Calculated properties

Calculations on the reaction Se-Se + HF → Se-F + H-Se of one molecule with one Se-Se bond in a-As2Se3 (one 2.35 Å Se–Se bond picked for a low transition state, attacked Se bonded to 1 Se and 1 As, leaving Se bonded to 1 Se and 1 As at 92° to the bond) with PBE0-D3(BJ) on r2SCAN+rVV10 geometries (remark: the same calculation in r2SCAN+rVV10 missed its lab check on reaction energies; a learned potential made the glass; the attacked bond doesn't fully break) yield a reaction energy (from the free gas and the empty glass, negative if favourable) of 1.27 eV.
With RPBE ΔSCF on r2SCAN+rVV10 geometries, we obtain for a C atom (bonded to 2 H and 2 C; one of 2 alike) of intact adsorbed Ru(EtCp)2 on clean Cu(100) surface (surface coverage 0.99 nm⁻²) (remark: not checked against measurements; partly dissociated, with a bond stretched by over 18%) a core-level C 1s binding-energy shift (relative to C bonded to 2 H and 2 C in gaseous Ru(EtCp)2, after adding the adsorbate-free surface's work function) of -0.86 eV.
Calculations on an O atom (bonded to 4 Zn; 3.19 Å from the defect) at an O vacancy (charge 0; the missing O was bonded to 1 Ga and 2 Zn; nearest metals Ga at 1.5 Å, Zn at 1.5 Å, Zn at 1.9 Å, Ga at 3.0 Å and Zn at 3.3 Å) in amorphous GaZnO_x (Ga/Zn = 1/2) with r2SCAN (remark: not checked against measurements; a learned potential made the glass; with the core hole its sign may differ) yield an initial-state O 1s binding-energy shift (relative to its element's mean in the defect-free film) of -0.09 eV and an initial-state O 1s binding-energy shift (relative to the same atom without the defect) of -0.17 eV.
Calculations on gaseous SOBr (name: bromooxosulfur) with G0W0@ωB97X-D3(BJ)//ωB97X-D3(BJ) (remark: not checked against measurements) yield a binding energy of occupied level 1 (counted from the highest, with levels of like energy grouped) of 9.7 eV, a binding energy of occupied level 2 (counted from the highest, with levels of like energy grouped) of 11.4 eV, a binding energy of occupied level 3 (counted from the highest, with levels of like energy grouped) of 11.4 eV, a binding energy of occupied level 4 (counted from the highest, with levels of like energy grouped) of 11.5 eV, a binding energy of occupied level 5 (counted from the highest, with levels of like energy grouped) of 11.6 eV and a binding energy of occupied level 6 (counted from the highest, with levels of like energy grouped) of 11.7 eV.